Calculations on BaMnSe2 in No. 62 with r2SCAN+rVV10 yield a ρ_calc of 5.09 g/cc, a ΔE vs. competing phases of 10 meV/atom and a cohesive energy (E_coh) of 4.44 eV per atom.

Calculations on Pt2HgPo3 in P-3m1 with vdW-DF3-opt2 yield a ρ_calc of 12.57 g/cc, a ΔE vs. competing phases of 13 meV/atom and a density of states at the Fermi level of 0.27 per eV per atom.